## V_O with added N near the a-HfO2/a-In2O3 interface, distance from interface 1 into the amorphous In2O3: 1.3 Å
HISS results
remark: one site in one model; a metastable level in HSE06; the glass itself may hold the carrier; the same calculation in HSE06 missed its lab check
thermodynamic transition level ε(0/-1) relative to the valence band maximum of amorphous In2O3: 2.70 eV